First-principles data

At the r2SCAN+rVV10 level, the reaction Ru(tmm)(CO)3 → Ru(tmm)(CO)2* + CO* (Ru(tmm)(CO)3 = tricarbonyl(trimethylenemethane)ruthenium) at a full inhibitor layer of butyl(dimethylamino)dimethylsilane (bound by SiMe2(nBu)(NMe2) → SiC8H20N* + ½ H2; 1.3 per nm²) on clean copper (111) surface (slab cell with a surface area of 1.48 nm²) (remark: the inhibitors move aside, over an unknown barrier) shows a Bader charge of the reacting Cu atom at the transition state of 0.14 e, a Bader charge of the reacting Ru atom at the transition state of 0.64 e and a Bader charge of the reacting C atom at the transition state of 0.83 e.